[ωB97M-V//ωB97X-D3(BJ)] gas-phase electron-impact dissociative ionization SeS + e⁻ → Se⁺ + S + 2e⁻ (remark: not checked against measurements): thermochemical threshold at 0 K = 13.47 eV
[PBEsol (partly with r2SCAN force constants) + T-matrix and Boltzmann transport] MgO (Fm-3m), Mn on Mg's site, neutral, 5 unpaired electrons, 1e20 defects/cm³ (remark: the same calculation in r2SCAN missed its lab check; leaves out scattering by the defect's spin or reorientation): mean phonon scattering rate at 2 THz due solely to defect-induced IFC changes = 0.029 ns⁻¹, mean phonon scattering rate at 3 THz due solely to defect-induced IFC changes = 0.15 ns⁻¹, mean phonon scattering rate at 4 THz due solely to defect-induced IFC changes = 0.49 ns⁻¹, mean phonon scattering rate at 6 THz due solely to defect-induced IFC changes = 2.9 ns⁻¹, mean phonon scattering rate at 8 THz due solely to defect-induced IFC changes = 29 ns⁻¹, mean phonon scattering rate at 12 THz due solely to defect-induced IFC changes = 40 ns⁻¹
[r2SCAN on HSE06 geometries] β-Si3N4, O interstitial defect adjacent to substitutional C on the N site, q = +2, S = 1/2, 3-fold coordinated N site with a mean Si–N distance of 1.73 Å, approximate C1 symmetry: total net spin on carbon atoms = 0.70 electrons, total net spin on nitrogen atoms = 0.17 electrons, total net spin on oxygen atoms = 0.05 electrons, total net spin on silicon atoms = 0.08 electrons
[harmonic transition-state theory on rev-vdW-DF2] reaction N2H4* → 2 NH2* on Mo(110) precovered with 1.7 PhEt per nm², 1.75 nm² cell, PhEt: ethylbenzene (remark: this method missed its lab check on clean surfaces' barriers; the search may have missed a lower arrangement of the layer; any barrier to entering the layer is left out): decadic logarithm of the reactive sticking coefficient at 300 °C in the absence of blocking by the layer = 0.0